DFT results

GGA-PBEsol predicts that the (110) facet of iridium rhodium zinc silicide IrRhZnSi (F$\bar{4}$3m) (8.4 Å film) has a specific surface energy of 1.53 J m-2.

GGA-PBEsol gives the (110) facet of Sc-Pt-Au compound Sc$_{5}$PtAu$_{4}$ (P4/mmm) (4.7 Å film) a specific surface energy of 1.27 J m-2.

PET-OMAD-S (machine-learned potential) gives the (100) facet of Ag-Cu compound Ag$_{2}$Cu$_{3}$ (P4/nmm) (11.5 Å film) a specific surface energy of 1.54 J m-2.

PET-OMAD-S (machine-learned potential) predicts that the (11$\bar{2}$0) facet of sodium cadmium arsenide NaCd$_{4}$As$_{3}$ (R$\bar{3}$m) (6.7 Å film) has a specific surface energy of 0.53 J m-2.